First-principles data

LAK on r2SCAN geometries run on amorphous InGaZnO4, In atom (neighbours O at 2.08, 2.12, 2.21 and 2.23 Å; nearest metal Zn at 2.84 Å; 1.8 Å from the defect) with the most spin in its sphere at an O vacancy (charge +1; the missing O was bonded to 3 In and 1 Zn; nearest metals In at 1.8 Å, Zn at 1.9 Å, In at 2.5 Å, In at 2.6 Å and Ga at 3.5 Å) (remark: a learned potential made the glass; this form is never the stable one in HSE06) finished: s contribution to the local spin moment in the PAW sphere = 0.106 electrons, p-projected spin density integrated over the atomic PAW sphere = 0.104 electrons, d spin density integrated over the atom's PAW sphere = 0.005 electrons
transition-state theory on rev-vdW-DF2//r2SCAN+rVV10 run on w-CoO(0001) with a bridging OH density of 5.7 × 10¹⁴ cm⁻² (Co native oxide model), reaction HfCp(OMe)3 → Hf(C5H5)(OMe)2* + OMe* (HfCp(OMe)3 = (cyclopentadienyl)trimethoxohafnium), 1.40 nm² cell, gas at 10 Pa (remark: this method missed its lab check on sticking probabilities; includes a rearrangement of the surface; other bonds change too; the saddle may be that of another motion; this method nearly closes the oxide's gap; with estimated vibrations) finished: log10 of the forward rate constant from the adsorbed state (s⁻¹) at 250 °C = 11.2
DLPNO-CCSD(T)/CBS//B3LYP-D4 plus ωB97M-V/SMD solvation run on aqueous oxidation of the Si-H bond of Si(SiH3)(NH2)(OH)-H (a cluster model of silicon with nitrogen) by HO2⁻, 3 further explicit waters, etchant at 1 mol/L, an alternative to the lowest path found, multistep oxidation (remark: this method missed its lab check; rough, as a constrained structure stands in for a saddle) finished: effective activation Gibbs energy at 25 °C (maximum rise above the lowest preceding minimum, reactants included) = 56.8 kJ mol⁻¹
rev-vdW-DF2 run on the reaction Al(CH3)2ClF* → Al(CH3)ClF* + CH3* on Al-terminated γ-TiAl(110) (remark: this method puts whole depositions too far uphill) finished: reaction energy E_rxn, non-interacting separate adsorbates = 0.00 eV
PBEsol run on (0001)-oriented hexagonal La2O3 with a hydroxylated surface (OH coverage: 10.0 nm⁻²), band of the bend of OH bonded to three La (the 3rd highest in wavenumber of 6 such; one mode per cell), 1.2 nm² cell (remark: such values missed their lab check in r2SCAN+rVV10; one of several forms of this termination) finished: harmonic frequency ω = 842 cm-1
HSE06-D3(BJ)//r2SCAN+rVV10 run on (101)-oriented α-cristobalite SiO2 with 4.9 single surface silanol groups per square nanometer, etch step (*O)3SiF + CHF3(g) → (*O)2SiF2 + *OCHF2 (CHF3 breaking the Si-O back bond), 1.63 nm² cell (remark: r2SCAN+rVV10 missed its lab check on barriers) finished: activation barrier relative to the adsorbed reactants = 3.10 eV, barrier height relative to the separated reactants = 2.79 eV, energy barrier for the reverse reaction = 2.30 eV, overall energy barrier (largest rise from any state to a later one) = 3.10 eV
r2SCAN+rVV10 run on bulk GaF3 (space group R-3c), etch reaction GaF3(s) + 2 NH3(g) → GaF3(NH3)2(g) finished: net reaction energy per atom removed = 0.18 eV
BEEF-vdW on rev-vdW-DF2 geometries run on bare Co(0001), ordered monolayer of the thiol C2H6S (R-SH → RS* + ½ H2, R = ethyl), 3.81 molecules per nm², 1 per cell (remark: not checked against measurements; uncertain by about 0.2 μB) finished: adsorption-induced change in the spin magnetic moment of the ferromagnetic slab = -0.5 μB per molecule
RPBE//r2SCAN+rVV10 run on LaF3(0001), ligand transfer F* + Si(CH3)4 → CH3* + SiF(CH3)3, which hands CH3 to a top La atom (originally bonded to 9 F), 1.33 nm² cell (remark: r2SCAN+rVV10 missed its lab check on barriers; includes a rearrangement after desorption) finished: effective activation energy E_a,eff (largest uphill climb from any state to a later one, desorption included) = 2.98 eV
r2SCAN+rVV10 run on free-standing (100) slab of tetragonal (P42/nmc) HfO2 with 12 cation layers, indexed on a 3.6 × 3.6 × 5.2 Å cell, bare (remark: not checked against measurements; it may have no barrier to the lower form; only metastable; the k-mesh can miss a band edge) finished: ionization energy (IE) on the side with the higher vacuum energy = 6.15 eV, ionization energy (IE) on the side with the lower vacuum energy = 5.18 eV, electron affinity (E_vac − E_C), higher-E_vac face = 2.61 eV, E_vac − E_CBM on the side where the vacuum level is lower = 1.65 eV, calculated E_g (counting any surface states) = 3.54 eV
ωB97M-V//ωB97X-D3(BJ) run on gas-phase fragmentation of precursor ion Si(NH2)3⁺ to product ion Si(NH2)2⁺ and neutral NH2 (remark: not checked against measurements) finished: fragmentation energy at 0 K = 5.33 eV
LDA run on α-PbO2-type polymorph of TiO2 with 1 Al-for-Ti and 1 Cl-for-O substitutions in 8 f.u., lowest arrangement found, stress-free (remark: the same calculation in r2SCAN+rVV10 missed its lab check; these methods wrongly put other TiO2 phases below rutile; the α-PbO2-type cell's phonons weren't tested) finished: ΔE vs. rutile = -12.7 meV per formula unit
HSE06 on r2SCAN+rVV10 geometries run on stack of MoSe2, MoSe2 and WSe2 (bottom to top) in AbA BaB CbC stacking, sites lettered from the bottom, anions in capitals, strained to a common lattice (remark: not checked against measurements) finished: calculated E_g = 1.63 eV
rev-vdW-DF2 run on bond scission of adsorbed CH3C(C)CH2 that gives CH3C(C)CH* and H* on tungsten (110) (remark: this method missed its lab check) finished: transition-state energy relative to the adsorbed reactant = 0.40 eV
HSE06 run on free-standing 1T-PtSe2 monolayer with As at the Se site (remark: a charge is only barely stable; such values missed their lab check) finished: trap level E_t − E_v (0/1+) = 0.02 eV, trap depth E_c − E_t (0/1+) = 1.96 eV, vacuum-aligned ε(+1/0) = -6.11 eV
r²SCAN run on amorphous Ga-Zn mixed oxide with a molar Ga-to-Zn ratio of 1:1, O atom (bonded to 2 Ga and 1 Zn at 1.86 to 1.96 Å) (the higher in coupling of 2 such), defect-free, quenched sample 1 (remark: such values missed their lab check; a learned potential made the glass) finished: ¹⁷O QCC (C_Q) = 6.50 MHz, quadrupole asymmetry parameter η = 0.39